{"compound": "rhombohedral In₃Al₂NP₄", "space_group": "R3m", "method": "PBEsol", "density ρ [g/cm3]": 4.182, "average nearest-neighbour interatomic distance [angstrom]": 2.344, "lattice parameter a [angstrom]": 3.911, "unit cell dimension c [angstrom]": 48.22, "average P-site bond length (4 nearest neighbors) [angstrom]": 2.434}